Relaxed structures from a DFT study of these cases:
- a 2-atom Mg cluster on bare Ge(100), with buckled dimers (p(2×2))
- a single Mg adatom on bare Ge(100), with buckled dimers (p(2×2))
- a 3-atom Mg cluster on bare Ge(100), with buckled dimers (p(2×2))
- a 4-atom Mg cluster on bare Ge(100), with buckled dimers (p(2×2))
- a 5-atom Mg cluster on bare Ge(100), with buckled dimers (p(2×2))
- a 6-atom Mg cluster on bare Ge(100), with buckled dimers (p(2×2))

They can include metastable forms and reference structures, such as a clean host or a free molecule. Learned potentials proposed many of the starting structures, and made any amorphous part.

A slab (Ge56H16Mg6), relaxed in r2SCAN+rVV10 with the first 32 atoms held:
78
Lattice="11.3135 0 0 0 11.3135 0 0 0 28.2" pbc="T T F"
H 3.683 0.842 2.007
H 9.322 0.855 2
H 4.815 1.974 2.007
H 10.459 1.992 2
H 0.855 3.665 2
H 6.499 3.683 2.007
H 1.992 4.802 2
H 7.63 4.815 2.007
H 3.665 6.512 2
H 9.34 6.499 2.007
H 4.802 7.648 2
H 10.472 7.63 2.007
H 0.842 9.34 2.007
H 6.512 9.322 2
H 1.974 10.472 2.007
H 7.648 10.459 2
Ge 2.828 0 2.938
Ge 8.485 0 2.938
Ge 0 2.828 2.938
Ge 5.657 2.828 2.938
Ge 2.828 5.657 2.938
Ge 8.485 5.657 2.938
Ge 0 8.485 2.938
Ge 5.657 8.485 2.938
Ge 1.414 1.414 4.352
Ge 7.071 1.414 4.352
Ge 4.243 4.242 4.352
Ge 9.899 4.242 4.352
Ge 1.414 7.071 4.352
Ge 7.071 7.071 4.352
Ge 4.243 9.899 4.352
Ge 9.899 9.899 4.352
Ge 5.67 5.64 5.743
Ge 2.815 8.494 5.743
Ge 11.28 0.034 5.771
Ge 2.81 2.848 5.765
Ge 8.522 2.792 5.771
Ge 0.017 5.641 5.765
Ge 8.477 8.495 5.756
Ge 5.664 11.308 5.756
Ge 4.239 1.417 7.119
Ge 7.094 4.22 7.118
Ge 4.215 7.04 7.13
Ge 9.9 7.07 7.119
Ge 1.395 9.92 7.117
Ge 7.104 9.935 7.212
Ge 9.937 1.449 7.31
Ge 1.372 4.203 7.25
Ge 2.764 0.063 8.488
Ge 5.708 2.78 8.49
Ge 8.548 5.593 8.488
Ge 5.63 8.457 8.544
Ge 11.265 8.536 8.49
Ge 2.827 5.654 8.622
Ge 8.496 0.01 8.751
Ge 0.022 2.85 8.835
Ge 7.162 6.992 9.93
Ge 4.163 9.99 9.928
Ge 4.288 4.098 9.972
Ge 1.271 7.116 9.971
Ge 7.057 1.566 10.147
Ge 10.052 9.884 10.147
Ge 1.462 1.282 10.165
Ge 9.766 4.289 10.165
Mg 4.215 7.042 10.944
Mg 7.062 9.889 10.933
Ge 6.256 5.053 11.404
Ge 2.225 9.084 11.403
Ge 5.136 0.498 11.497
Ge 3.312 2.327 11.507
Ge 10.814 6.139 11.505
Ge 8.985 7.963 11.499
Ge 8.093 3.238 11.726
Ge 0.41 10.921 11.725
Mg 3.834 4.582 12.795
Mg 1.754 6.66 12.795
Mg 6.706 7.377 12.775
Mg 4.549 9.534 12.774

A slab (Ge56H16Mg6), relaxed in r2SCAN+rVV10 with the first 32 atoms held:
78
Lattice="11.3135 0 0 0 11.3135 0 0 0 28.2" pbc="T T F"
H 3.683 0.842 2.007
H 9.322 0.855 2
H 4.815 1.974 2.007
H 10.459 1.992 2
H 0.855 3.665 2
H 6.499 3.683 2.007
H 1.992 4.802 2
H 7.63 4.815 2.007
H 3.665 6.512 2
H 9.34 6.499 2.007
H 4.802 7.648 2
H 10.472 7.63 2.007
H 0.842 9.34 2.007
H 6.512 9.322 2
H 1.974 10.472 2.007
H 7.648 10.459 2
Ge 2.828 0 2.938
Ge 8.485 0 2.938
Ge 0 2.828 2.938
Ge 5.657 2.828 2.938
Ge 2.828 5.657 2.938
Ge 8.485 5.657 2.938
Ge 0 8.485 2.938
Ge 5.657 8.485 2.938
Ge 1.414 1.414 4.352
Ge 7.071 1.414 4.352
Ge 4.243 4.242 4.352
Ge 9.899 4.242 4.352
Ge 1.414 7.071 4.352
Ge 7.071 7.071 4.352
Ge 4.243 9.899 4.352
Ge 9.899 9.899 4.352
Ge 5.635 0.022 5.748
Ge 8.503 8.467 5.749
Ge 11.294 0.016 5.76
Ge 8.505 2.805 5.76
Ge 2.799 2.858 5.77
Ge 0.025 5.631 5.77
Ge 5.64 5.676 5.76
Ge 2.851 8.465 5.76
Ge 4.213 1.442 7.141
Ge 7.071 4.239 7.101
Ge 9.924 7.045 7.141
Ge 1.415 9.898 7.1
Ge 7.069 9.902 7.117
Ge 9.907 1.42 7.249
Ge 4.236 7.061 7.249
Ge 1.412 4.243 7.29
Ge 2.75 0.044 8.492
Ge 5.611 2.904 8.493
Ge 8.527 5.579 8.49
Ge 0.075 8.441 8.49
Ge 5.704 8.534 8.611
Ge 8.435 11.266 8.612
Ge 11.307 2.822 8.771
Ge 2.833 5.661 8.772
Ge 7.166 6.979 9.948
Ge 9.988 9.802 9.948
Ge 6.97 1.504 9.952
Ge 4.15 9.998 9.951
Ge 1.545 1.375 10.171
Ge 4.279 4.109 10.172
Ge 9.859 4.374 10.17
Ge 1.28 7.109 10.171
Mg 4.284 7.115 10.94
Mg 9.856 1.375 10.959
Ge 5.024 0.629 11.346
Ge 9.112 7.856 11.338
Ge 7.943 3.294 11.541
Ge 6.194 5.192 11.542
Ge 2.36 9.025 11.542
Ge 0.461 10.774 11.54
Ge 3.216 2.437 11.754
Ge 10.919 6.048 11.751
Mg 7.32 0.925 12.738
Mg 6.816 7.561 12.736
Mg 4.728 9.645 12.739
Mg 9.404 10.151 12.735

A slab (Ge56H16Mg6), relaxed in r2SCAN+rVV10 with the first 32 atoms held:
78
Lattice="11.3135 0 0 0 11.3135 0 0 0 28.2" pbc="T T F"
H 3.683 0.842 2.007
H 9.322 0.855 2
H 4.815 1.974 2.007
H 10.459 1.992 2
H 0.855 3.665 2
H 6.499 3.683 2.007
H 1.992 4.802 2
H 7.63 4.815 2.007
H 3.665 6.512 2
H 9.34 6.499 2.007
H 4.802 7.648 2
H 10.472 7.63 2.007
H 0.842 9.34 2.007
H 6.512 9.322 2
H 1.974 10.472 2.007
H 7.648 10.459 2
Ge 2.828 0 2.938
Ge 8.485 0 2.938
Ge 0 2.828 2.938
Ge 5.657 2.828 2.938
Ge 2.828 5.657 2.938
Ge 8.485 5.657 2.938
Ge 0 8.485 2.938
Ge 5.657 8.485 2.938
Ge 1.414 1.414 4.352
Ge 7.071 1.414 4.352
Ge 4.243 4.242 4.352
Ge 9.899 4.242 4.352
Ge 1.414 7.071 4.352
Ge 7.071 7.071 4.352
Ge 4.243 9.899 4.352
Ge 9.899 9.899 4.352
Ge 5.668 0.004 5.757
Ge 11.274 0.016 5.77
Ge 2.826 2.848 5.759
Ge 8.514 2.782 5.765
Ge 0.023 5.647 5.753
Ge 5.647 5.657 5.753
Ge 2.825 8.473 5.752
Ge 8.473 8.512 5.755
Ge 4.245 1.423 7.132
Ge 7.067 4.211 7.094
Ge 9.917 7.089 7.097
Ge 1.387 9.886 7.115
Ge 1.393 4.215 7.222
Ge 4.241 7.079 7.199
Ge 7.117 9.967 7.217
Ge 9.882 1.385 7.29
Ge 8.526 5.617 8.399
Ge 2.756 0.036 8.454
Ge 5.685 2.828 8.528
Ge 11.264 8.511 8.536
Ge 5.678 8.542 8.592
Ge 0.03 2.788 8.687
Ge 2.839 5.638 8.665
Ge 8.482 11.278 8.817
Ge 9.848 4.282 9.935
Ge 7.208 7.018 9.892
Ge 1.355 7.169 10.05
Ge 4.212 10.103 9.961
Ge 1.438 1.296 10.059
Ge 6.957 1.47 10.136
Ge 4.292 4.111 10.081
Ge 10.039 9.857 10.191
Mg 4.364 7.082 10.73
Ge 8.113 3.255 11.403
Ge 6.279 5.134 11.381
Ge 10.971 5.972 11.433
Ge 8.995 7.88 11.435
Ge 2.221 9.21 11.371
Ge 3.2 2.328 11.479
Ge 5.103 0.584 11.57
Ge 0.391 10.993 11.665
Mg 2.051 4.452 12.447
Mg 4.649 9.598 12.739
Mg 6.645 7.452 12.787
Mg 8.823 5.302 12.858
Mg 2.486 7.194 13.093

A slab (Ge56H16Mg6), relaxed in r2SCAN+rVV10 with the first 32 atoms held:
78
Lattice="11.3135 0 0 0 11.3135 0 0 0 28.2" pbc="T T F"
H 3.683 0.842 2.007
H 9.322 0.855 2
H 4.815 1.974 2.007
H 10.459 1.992 2
H 0.855 3.665 2
H 6.499 3.683 2.007
H 1.992 4.802 2
H 7.63 4.815 2.007
H 3.665 6.512 2
H 9.34 6.499 2.007
H 4.802 7.648 2
H 10.472 7.63 2.007
H 0.842 9.34 2.007
H 6.512 9.322 2
H 1.974 10.472 2.007
H 7.648 10.459 2
Ge 2.828 0 2.938
Ge 8.485 0 2.938
Ge 0 2.828 2.938
Ge 5.657 2.828 2.938
Ge 2.828 5.657 2.938
Ge 8.485 5.657 2.938
Ge 0 8.485 2.938
Ge 5.657 8.485 2.938
Ge 1.414 1.414 4.352
Ge 7.071 1.414 4.352
Ge 4.243 4.242 4.352
Ge 9.899 4.242 4.352
Ge 1.414 7.071 4.352
Ge 7.071 7.071 4.352
Ge 4.243 9.899 4.352
Ge 9.899 9.899 4.352
Ge 0.018 0.001 5.748
Ge 5.642 0.007 5.747
Ge 8.491 2.841 5.749
Ge 8.49 8.47 5.747
Ge 2.797 2.847 5.776
Ge 0.015 5.628 5.778
Ge 5.644 5.671 5.762
Ge 2.847 8.467 5.764
Ge 4.221 1.411 7.133
Ge 7.07 4.254 7.13
Ge 9.89 7.048 7.138
Ge 1.427 9.894 7.131
Ge 7.047 9.874 7.15
Ge 9.991 1.5 7.164
Ge 4.177 7 7.242
Ge 1.439 4.268 7.291
Ge 8.54 0.054 8.481
Ge 5.602 2.876 8.472
Ge 8.485 5.643 8.543
Ge 0.044 8.428 8.474
Ge 2.821 11.312 8.533
Ge 5.617 8.44 8.633
Ge 0.025 2.852 8.792
Ge 2.814 5.638 8.824
Ge 7.038 1.547 9.937
Ge 10.04 9.875 9.947
Ge 4.31 4.105 10.134
Ge 7.071 6.949 10.078
Ge 1.27 7.126 10.128
Ge 4.127 9.901 10.065
Ge 1.625 1.366 10.19
Ge 9.843 4.435 10.202
Mg 7.131 9.978 10.366
Mg 9.93 1.442 10.875
Ge 5.226 0.449 11.454
Ge 8.954 8.051 11.453
Ge 2.435 8.815 11.547
Ge 7.907 3.396 11.571
Ge 5.995 5.26 11.576
Ge 0.614 10.738 11.556
Ge 3.362 2.37 11.724
Ge 10.861 6.176 11.729
Mg 4.586 7.445 12.594
Mg 7.463 1.087 12.81
Mg 9.664 10.302 12.819
Mg 6.749 9.257 13.229

A slab (Ge56H16Mg6), relaxed in r2SCAN+rVV10 with the first 32 atoms held:
78
Lattice="11.3135 0 0 0 11.3135 0 0 0 28.2" pbc="T T F"
H 3.683 0.842 2.007
H 9.322 0.855 2
H 4.815 1.974 2.007
H 10.459 1.992 2
H 0.855 3.665 2
H 6.499 3.683 2.007
H 1.992 4.802 2
H 7.63 4.815 2.007
H 3.665 6.512 2
H 9.34 6.499 2.007
H 4.802 7.648 2
H 10.472 7.63 2.007
H 0.842 9.34 2.007
H 6.512 9.322 2
H 1.974 10.472 2.007
H 7.648 10.459 2
Ge 2.828 0 2.938
Ge 8.485 0 2.938
Ge 0 2.828 2.938
Ge 5.657 2.828 2.938
Ge 2.828 5.657 2.938
Ge 8.485 5.657 2.938
Ge 0 8.485 2.938
Ge 5.657 8.485 2.938
Ge 1.414 1.414 4.352
Ge 7.071 1.414 4.352
Ge 4.243 4.242 4.352
Ge 9.899 4.242 4.352
Ge 1.414 7.071 4.352
Ge 7.071 7.071 4.352
Ge 4.243 9.899 4.352
Ge 9.899 9.899 4.352
Ge 11.31 0.017 5.748
Ge 8.463 8.486 5.748
Ge 2.833 2.823 5.752
Ge 8.5 2.821 5.767
Ge 11.287 5.642 5.755
Ge 5.642 5.695 5.765
Ge 2.873 8.465 5.767
Ge 5.658 11.307 5.769
Ge 7.081 4.274 7.114
Ge 9.832 7.04 7.139
Ge 1.454 9.931 7.096
Ge 4.278 1.444 7.168
Ge 9.883 1.374 7.222
Ge 1.4 4.221 7.157
Ge 7.023 9.838 7.205
Ge 4.287 7.109 7.281
Ge 11.307 8.498 8.374
Ge 2.871 0.002 8.533
Ge 5.694 2.906 8.532
Ge 0 2.817 8.647
Ge 2.798 5.639 8.556
Ge 8.374 5.697 8.603
Ge 8.448 11.21 8.626
Ge 5.715 8.515 8.832
Ge 1.391 7.207 9.834
Ge 7.067 1.475 10.015
Ge 4.228 4.251 9.972
Ge 9.864 4.355 9.992
Ge 9.938 9.611 10.029
Ge 1.516 1.291 10.109
Ge 4.197 10.033 10.152
Ge 7.057 6.962 10.306
Mg 10.068 0.921 10.81
Ge 11.098 6.072 11.392
Ge 3.188 2.582 11.528
Ge 2.462 8.857 11.472
Ge 5.153 0.65 11.58
Ge 8.668 2.892 11.641
Ge 9.093 7.806 11.632
Ge 0.631 10.57 11.559
Ge 5.325 5.723 11.666
Mg 0.638 3.538 11.912
Mg 2.775 6.327 12.118
Mg 6.127 3.36 12.217
Mg 7.531 0.511 12.805
Mg 9.729 9.968 13.004

A slab (Ge56H16Mg6), relaxed in PBEsol with the first 32 atoms held:
78
Lattice="11.3135 0 0 0 11.3135 0 0 0 28.2" pbc="T T F"
H 3.683 0.842 2.007
H 9.322 0.855 2
H 4.815 1.974 2.007
H 10.459 1.992 2
H 0.855 3.665 2
H 6.499 3.683 2.007
H 1.992 4.802 2
H 7.63 4.815 2.007
H 3.665 6.512 2
H 9.34 6.499 2.007
H 4.802 7.648 2
H 10.472 7.63 2.007
H 0.842 9.34 2.007
H 6.512 9.322 2
H 1.974 10.472 2.007
H 7.648 10.459 2
Ge 2.828 0 2.938
Ge 8.485 0 2.938
Ge 0 2.828 2.938
Ge 5.657 2.828 2.938
Ge 2.828 5.657 2.938
Ge 8.485 5.657 2.938
Ge 0 8.485 2.938
Ge 5.657 8.485 2.938
Ge 1.414 1.414 4.352
Ge 7.071 1.414 4.352
Ge 4.243 4.242 4.352
Ge 9.899 4.242 4.352
Ge 1.414 7.071 4.352
Ge 7.071 7.071 4.352
Ge 4.243 9.899 4.352
Ge 9.899 9.899 4.352
Ge 5.674 5.635 5.749
Ge 2.811 8.498 5.748
Ge 11.278 0.036 5.777
Ge 2.81 2.848 5.769
Ge 8.525 2.789 5.776
Ge 0.017 5.641 5.768
Ge 8.476 8.496 5.762
Ge 5.665 11.307 5.762
Ge 4.24 1.417 7.13
Ge 7.097 4.213 7.133
Ge 4.21 7.034 7.13
Ge 9.902 7.071 7.129
Ge 1.39 9.921 7.132
Ge 7.11 9.94 7.227
Ge 9.939 1.451 7.324
Ge 1.363 4.194 7.256
Ge 2.757 0.071 8.505
Ge 5.715 2.768 8.514
Ge 8.559 5.585 8.503
Ge 5.626 8.454 8.546
Ge 11.259 8.54 8.515
Ge 2.821 5.648 8.624
Ge 8.5 0.014 8.776
Ge 0.021 2.849 8.858
Ge 7.168 6.996 9.937
Ge 4.169 9.997 9.942
Ge 4.272 4.088 9.98
Ge 1.264 7.099 9.986
Ge 1.455 1.276 10.198
Ge 7.06 1.564 10.19
Ge 9.763 4.285 10.198
Ge 10.051 9.886 10.187
Mg 4.218 7.048 10.889
Mg 7.045 9.872 10.912
Ge 6.259 5.048 11.39
Ge 2.22 9.086 11.398
Ge 5.127 0.49 11.538
Ge 3.313 2.33 11.536
Ge 10.818 6.142 11.539
Ge 8.973 7.954 11.535
Ge 8.085 3.248 11.764
Ge 0.419 10.91 11.762
Mg 3.856 4.613 12.808
Mg 1.786 6.686 12.813
Mg 6.676 7.362 12.797
Mg 4.54 9.503 12.799

A slab (Ge56H16Mg6), relaxed in rev-vdW-DF2 with the first 32 atoms held:
78
Lattice="11.3135 0 0 0 11.3135 0 0 0 28.2" pbc="T T F"
H 3.683 0.842 2.007
H 9.322 0.855 2
H 4.815 1.974 2.007
H 10.459 1.992 2
H 0.855 3.665 2
H 6.499 3.683 2.007
H 1.992 4.802 2
H 7.63 4.815 2.007
H 3.665 6.512 2
H 9.34 6.499 2.007
H 4.802 7.648 2
H 10.472 7.63 2.007
H 0.842 9.34 2.007
H 6.512 9.322 2
H 1.974 10.472 2.007
H 7.648 10.459 2
Ge 2.828 0 2.938
Ge 8.485 0 2.938
Ge 0 2.828 2.938
Ge 5.657 2.828 2.938
Ge 2.828 5.657 2.938
Ge 8.485 5.657 2.938
Ge 0 8.485 2.938
Ge 5.657 8.485 2.938
Ge 1.414 1.414 4.352
Ge 7.071 1.414 4.352
Ge 4.243 4.242 4.352
Ge 9.899 4.242 4.352
Ge 1.414 7.071 4.352
Ge 7.071 7.071 4.352
Ge 4.243 9.899 4.352
Ge 9.899 9.899 4.352
Ge 11.282 0.032 5.806
Ge 2.813 2.847 5.801
Ge 8.521 2.793 5.806
Ge 0.015 5.644 5.8
Ge 5.671 5.639 5.779
Ge 2.814 8.496 5.779
Ge 8.476 8.494 5.793
Ge 5.663 11.307 5.793
Ge 4.24 1.416 7.195
Ge 7.092 4.219 7.192
Ge 4.214 7.039 7.194
Ge 9.9 7.072 7.195
Ge 1.393 9.917 7.192
Ge 1.37 4.201 7.312
Ge 7.106 9.937 7.282
Ge 9.941 1.453 7.37
Ge 2.758 0.065 8.6
Ge 5.712 2.775 8.607
Ge 8.551 5.588 8.6
Ge 5.627 8.455 8.646
Ge 11.262 8.54 8.609
Ge 2.827 5.655 8.717
Ge 8.5 0.014 8.844
Ge 0.023 2.851 8.927
Ge 4.271 4.093 10.112
Ge 7.169 7.001 10.076
Ge 1.266 7.099 10.115
Ge 4.172 9.997 10.076
Ge 1.44 1.278 10.307
Ge 7.076 1.567 10.296
Ge 9.763 4.27 10.307
Ge 10.052 9.904 10.297
Mg 4.221 7.05 11.038
Mg 7.069 9.899 11.054
Ge 6.244 5.061 11.582
Ge 2.233 9.073 11.583
Ge 5.143 0.494 11.691
Ge 3.288 2.341 11.681
Ge 10.826 6.117 11.683
Ge 8.977 7.973 11.693
Ge 8.113 3.218 11.922
Ge 0.388 10.942 11.923
Mg 3.826 4.599 13.013
Mg 1.772 6.662 13.016
Mg 6.684 7.393 12.994
Mg 4.565 9.514 12.994

A slab (Ge56H16Mg6), relaxed in PBEsol with the first 32 atoms held:
78
Lattice="11.3135 0 0 0 11.3135 0 0 0 28.2" pbc="T T F"
H 3.683 0.842 2.007
H 9.322 0.855 2
H 4.815 1.974 2.007
H 10.459 1.992 2
H 0.855 3.665 2
H 6.499 3.683 2.007
H 1.992 4.802 2
H 7.63 4.815 2.007
H 3.665 6.512 2
H 9.34 6.499 2.007
H 4.802 7.648 2
H 10.472 7.63 2.007
H 0.842 9.34 2.007
H 6.512 9.322 2
H 1.974 10.472 2.007
H 7.648 10.459 2
Ge 2.828 0 2.938
Ge 8.485 0 2.938
Ge 0 2.828 2.938
Ge 5.657 2.828 2.938
Ge 2.828 5.657 2.938
Ge 8.485 5.657 2.938
Ge 0 8.485 2.938
Ge 5.657 8.485 2.938
Ge 1.414 1.414 4.352
Ge 7.071 1.414 4.352
Ge 4.243 4.242 4.352
Ge 9.899 4.242 4.352
Ge 1.414 7.071 4.352
Ge 7.071 7.071 4.352
Ge 4.243 9.899 4.352
Ge 9.899 9.899 4.352
Ge 5.667 0.005 5.761
Ge 11.271 0.019 5.776
Ge 2.826 2.846 5.765
Ge 8.517 2.78 5.771
Ge 0.02 5.647 5.757
Ge 5.648 5.655 5.758
Ge 2.826 8.472 5.757
Ge 8.474 8.511 5.76
Ge 4.231 1.406 7.147
Ge 7.053 4.192 7.105
Ge 9.902 7.075 7.112
Ge 1.371 9.87 7.125
Ge 1.38 4.203 7.225
Ge 4.232 7.067 7.206
Ge 7.12 9.972 7.221
Ge 9.876 1.381 7.306
Ge 8.512 5.598 8.419
Ge 2.734 0.023 8.476
Ge 5.673 2.815 8.549
Ge 5.681 8.537 8.589
Ge 11.25 8.497 8.559
Ge 0.024 2.784 8.711
Ge 2.832 5.62 8.668
Ge 8.482 11.271 8.837
Ge 7.206 7.024 9.91
Ge 9.851 4.286 9.972
Ge 4.245 10.114 9.965
Ge 1.431 1.291 10.092
Ge 4.274 4.109 10.096
Ge 1.359 7.151 10.063
Ge 6.956 1.466 10.161
Ge 10.05 9.866 10.22
Mg 4.367 7.101 10.736
Ge 2.223 9.221 11.343
Ge 8.094 3.276 11.423
Ge 6.254 5.137 11.397
Ge 9.004 7.873 11.445
Ge 3.209 2.314 11.507
Ge 10.964 5.98 11.48
Ge 5.106 0.573 11.602
Ge 0.397 10.988 11.712
Mg 2.065 4.47 12.423
Mg 6.643 7.462 12.809
Mg 4.632 9.584 12.778
Mg 8.798 5.316 12.913
Mg 2.468 7.207 13.091

A slab (Ge56H16Mg6), relaxed in rev-vdW-DF2 with the first 32 atoms held:
78
Lattice="11.3135 0 0 0 11.3135 0 0 0 28.2" pbc="T T F"
H 3.683 0.842 2.007
H 9.322 0.855 2
H 4.815 1.974 2.007
H 10.459 1.992 2
H 0.855 3.665 2
H 6.499 3.683 2.007
H 1.992 4.802 2
H 7.63 4.815 2.007
H 3.665 6.512 2
H 9.34 6.499 2.007
H 4.802 7.648 2
H 10.472 7.63 2.007
H 0.842 9.34 2.007
H 6.512 9.322 2
H 1.974 10.472 2.007
H 7.648 10.459 2
Ge 2.828 0 2.938
Ge 8.485 0 2.938
Ge 0 2.828 2.938
Ge 5.657 2.828 2.938
Ge 2.828 5.657 2.938
Ge 8.485 5.657 2.938
Ge 0 8.485 2.938
Ge 5.657 8.485 2.938
Ge 1.414 1.414 4.352
Ge 7.071 1.414 4.352
Ge 4.243 4.242 4.352
Ge 9.899 4.242 4.352
Ge 1.414 7.071 4.352
Ge 7.071 7.071 4.352
Ge 4.243 9.899 4.352
Ge 9.899 9.899 4.352
Ge 5.664 0.006 5.795
Ge 11.277 0.015 5.806
Ge 2.827 2.847 5.795
Ge 8.514 2.783 5.799
Ge 0.019 5.651 5.79
Ge 5.647 5.659 5.79
Ge 2.829 8.47 5.787
Ge 8.474 8.509 5.79
Ge 4.241 1.422 7.211
Ge 7.065 4.209 7.166
Ge 9.912 7.09 7.175
Ge 1.393 9.882 7.185
Ge 1.39 4.215 7.283
Ge 4.245 7.081 7.27
Ge 7.12 9.969 7.278
Ge 9.883 1.387 7.35
Ge 8.524 5.61 8.516
Ge 2.75 0.033 8.576
Ge 5.682 2.833 8.643
Ge 11.258 8.518 8.647
Ge 5.688 8.539 8.697
Ge 0.031 2.787 8.781
Ge 2.841 5.637 8.753
Ge 8.492 11.27 8.904
Ge 7.213 7.025 10.042
Ge 9.859 4.276 10.08
Ge 4.251 10.119 10.104
Ge 1.416 1.292 10.208
Ge 4.264 4.114 10.213
Ge 1.354 7.155 10.175
Ge 6.968 1.458 10.264
Ge 10.048 9.877 10.339
Mg 4.353 7.098 10.898
Ge 2.243 9.197 11.521
Ge 3.184 2.331 11.649
Ge 8.126 3.248 11.571
Ge 6.248 5.145 11.554
Ge 10.987 5.944 11.619
Ge 9.006 7.886 11.611
Ge 5.13 0.588 11.762
Ge 0.375 11.012 11.877
Mg 2.038 4.455 12.678
Mg 6.659 7.468 13.003
Mg 4.679 9.587 12.951
Mg 8.822 5.3 13.097
Mg 2.472 7.199 13.327
